* AlLiSi3C4 (Pmn21, #31): DD-r2SCANH calculated energy gap 3.46 eV
* BeCrC2 (I-42d, #122): r2SCAN meta-GGA V/N 9.8 Å3/atom
* Nb3FeBa2Rb2O12 (R3m, #160): PBEsol+U lowest principal piezoelectric d coefficient (E ∥ polar axis) 12.4 pC/N, maximum thickness-shear electromechanical coupling coefficient k² 44.5 %, max. clamped-film piezoelectric constant e31,f 10.38 C/m2, maximum energy harvesting figure of merit e31,f²/ε 35.2 GPa
* ordered ZnSe0.25S0.75 (I-42m, #121): r2SCAN meta-GGA volumetric mass density 4.46 g cm⁻³, ΔE vs. competing phases 6 meV atom⁻¹, cohesive energy Ec 3.10 eV/atom
* Zr4CN3 (P3m1), spin-orbit: if heavy: r2SCAN meta-GGA electrical resistivity of a square nanowire 8 nm wide at 300 K (r2SCAN, with any SOC correction) 45.0 uOhm cm
* Ga2ZnY (Cmcm, #63): r2SCAN meta-GGA modulus of elasticity in shear 53 GPa, tensile modulus 131 GPa
* CoZn (C2221): r2SCAN meta-GGA K0 146 GPa
* Li2Ru12Rh3Pd3 (P-6m2): r2SCAN meta-GGA magnetization M 0.00 Bohr magnetons per atom